Computed values

| crystal | space group | system | functional | remark | result |
|---|---|---|---|---|---|
| w-AlN | - | Li_Al-C_N associate, charge -2, spin 1/2, about C3v symmetry, nucleus: N with 3 Al at 1.82 to 1.83 Å and 1 Li at 1.99 Å, 3.33 Å from the atom with the most spin, mean of 3 alike | PBEsol on HSE06 geometries | - | isotropic ¹⁴N hfcc 2.66 MHz; ¹⁴N anisotropic hyperfine constant b (A∥ = a + 2b) 1.25 MHz; ¹⁴N quadrupole coupling constant e²qQ/h -0.55 MHz; net spin within the atom's Voronoi cell 0.024 electrons |
| β-Si3N4 | - | Ti_Si-B_Si associate, charge 0, spin 1/2, about Cs symmetry, nucleus: N with 3 Si at 1.74 to 1.75 Å, 2.82 Å from the atom with the most spin, mean of 2 alike | r2SCAN on HSE06 geometries | in a test radical the isotropic part was over 25% off the all-electron value | isotropic ¹⁴N hfcc 7.40 MHz; ¹⁴N anisotropic hyperfine constant b (A∥ = a + 2b) 5.02 MHz |
| sinoite (Si2N2O) | - | point defect Mn_Si, charge 0, spin 3/2, about C1 symmetry, nucleus: N with 2 Si at 1.73 Å and 1 Mn at 1.81 Å, 1.81 Å from the atom with the most spin | r2SCAN on HSE06 geometries | in a test radical the isotropic part was over 25% off the all-electron value | isotropic ¹⁴N hfcc -2.74 MHz; ¹⁴N anisotropic hyperfine constant b (A∥ = a + 2b) -1.37 MHz |
| cubic Y2O3 | Ia-3, No. 206 | V_Y-N_O associate, charge +1, spin 1/2, on the Y site with 6 O at a mean 2.28 Å, about C1 symmetry, nucleus: N with 2 O at 1.36 Å and 2 Y at 2.87 to 2.94 Å, part of the defect and with the most spin | DD-PBE0 on HSE06 geometries | - | isotropic ¹⁴N hfcc 44.2 MHz; ¹⁴N anisotropic hyperfine constant b (A∥ = a + 2b) 39.5 MHz; ¹⁴N quadrupole coupling constant e²qQ/h 5.00 MHz; net spin within the atom's Voronoi cell 0.655 electrons |
| tetragonal rutile SnO2 | - | N_O-Ga_Sn associate, charge -1, spin 1/2, about C2v symmetry, nucleus: N with 1 Ga at 2.03 Å and 2 Sn at 2.11 Å, part of the defect and with the most spin | PBEsol on HSE06 geometries | - | isotropic ¹⁴N hfcc 23.3 MHz; ¹⁴N anisotropic hyperfine constant b (A∥ = a + 2b) 38.2 MHz; ¹⁴N quadrupole coupling constant e²qQ/h 3.63 MHz; net spin within the atom's Voronoi cell 0.874 electrons |
| hexagonal BN | - | Be_B-B_N associate, at the measured lattice, charge 0, spin 1/2, about Cs symmetry, nucleus: N with 3 B at 1.44 to 1.45 Å, 3.33 Å from the atom with the most spin, mean of 2 alike | HSE | - | isotropic ¹⁴N hfcc 2.41 MHz; ¹⁴N anisotropic hyperfine constant b (A∥ = a + 2b) 0.80 MHz; ¹⁴N quadrupole coupling constant e²qQ/h -0.09 MHz; net spin within the atom's Voronoi cell 0.015 electrons; s-projected spin magnetization within the atom's PAW sphere 0.001 electrons; PAW-sphere p spin population of the atom 0.009 electrons |
| wurtzite GaN | P63mc, No. 186 | point defect Pd_Ga, charge +1, spin 1, about C3v symmetry, nucleus: N with 3 Ga at 1.94 to 1.98 Å and 1 Pd at 2.06 Å, 2.06 Å from the atom with the most spin, mean of 3 alike | DD-PBE0 on HSE06 geometries | - | isotropic ¹⁴N hfcc 13.2 MHz; ¹⁴N anisotropic hyperfine constant b (A∥ = a + 2b) 6.89 MHz; ¹⁴N quadrupole coupling constant e²qQ/h 1.83 MHz; net spin within the atom's Voronoi cell 0.327 electrons |
| C | Fd-3m | Ge on C's site next to N on C's site, charge 0, spin 1/2, about Cs symmetry, nucleus: N with 2 C at 1.43 Å and 1 Ge at 1.73 Å, part of the defect, 2.02 Å from the atom with the most spin | DD-PBE0 on HSE06 geometries | - | isotropic ¹⁴N hfcc 108 MHz; ¹⁴N anisotropic hyperfine constant b (A∥ = a + 2b) 10.1 MHz; ¹⁴N quadrupole coupling constant e²qQ/h -4.07 MHz; net spin within the atom's Voronoi cell 0.186 electrons |
| hexagonal La2O3 | P-3m1 | N on O's site next to N on O's site, charge +2, spin 1, on the O site with 6 La at a mean 2.73 Å and the O site with 4 La at a mean 2.39 Å, about Cs symmetry, nucleus: N with 1 N at 1.26 Å and 6 La at 2.69 to 3.08 Å, part of the defect and with the most spin | HSE | - | isotropic ¹⁴N hfcc 8.32 MHz; ¹⁴N anisotropic hyperfine constant b (A∥ = a + 2b) -10.7 MHz; ¹⁴N quadrupole coupling constant e²qQ/h 0.19 MHz; asymmetry of the EFG tensor 0.18; net spin within the atom's Voronoi cell 0.845 electrons; s-projected spin magnetization within the atom's PAW sphere 0.015 electrons |
| cubic MgO | Fm-3m, No. 225 | N_O-N_O associate, charge +1, spin 1/2, about D2h symmetry, nucleus: N with 1 N at 1.47 Å and 4 Mg at 1.97 to 2.25 Å, part of the defect and with the most spin, mean of 2 alike | DD-PBE0 on HSE06 geometries | this charge is never the stable one | isotropic ¹⁴N hfcc 15.4 MHz; ¹⁴N anisotropic hyperfine constant b (A∥ = a + 2b) 22.7 MHz; ¹⁴N quadrupole coupling constant e²qQ/h -5.71 MHz; net spin within the atom's Voronoi cell 0.431 electrons |
| monoclinic ZrO2 | P21/c | Hf on Zr's site next to N on O's site, charge 0, spin 1/2, on the O site with 3 Zr at a mean 2.09 Å, about C1 symmetry, nucleus: N with 1 Hf at 2.11 Å and 2 Zr at 2.12 to 2.20 Å, part of the defect and with the most spin | PBEsol on HSE06 geometries | this charge is never the stable one | isotropic ¹⁴N hfcc 12.6 MHz; ¹⁴N anisotropic hyperfine constant b (A∥ = a + 2b) 32.0 MHz; ¹⁴N quadrupole coupling constant e²qQ/h 6.15 MHz; net spin within the atom's Voronoi cell 0.758 electrons |
| HfZrO4 | Pc, No. 7 | Ti_Hf-N_O associate, polar orthorhombic phase, Hf and Zr in alternate (001) planes, charge 0, spin 1/2, on the O site with 2 Hf and 1 Zr at a mean 2.11 Å, about C1 symmetry, nucleus: N with 1 Ti at 1.94 Å, 1 Hf at 2.26 Å and 1 Zr at 2.29 Å, part of the defect and with the most spin | r2SCAN on HSE06 geometries | this charge is never the stable one; in a test radical the isotropic part was over 25% off the all-electron value | isotropic ¹⁴N hfcc 44.5 MHz; ¹⁴N anisotropic hyperfine constant b (A∥ = a + 2b) 36.6 MHz |